According to r²SCAN+rVV10, Cs4USe5 (space group #79) (at 300 kelvin) has a frequency below which heat is carried in 100 nm grains (50%) of 25 cm-1 and a frequency below which heat is carried in 100 nm grains (90%) of 61 cm-1.
At the HSE06 + SOC level, p-type conduction in Ba<sub>2</sub>Sr(PO<sub>4</sub>)<sub>2</sub> (space group No. 166) shows a Seebeck coefficient at 600 K (doping 1e+18 per cm³) of 771 μV/K, a Seebeck coefficient at 600 K (doping 1e+19 per cm³) of 573 μV/K, a Seebeck coefficient at 600 K (doping 1e+20 per cm³) of 376 μV/K and a Seebeck coefficient at 600 K (doping 1e+21 per cm³) of 186 μV/K.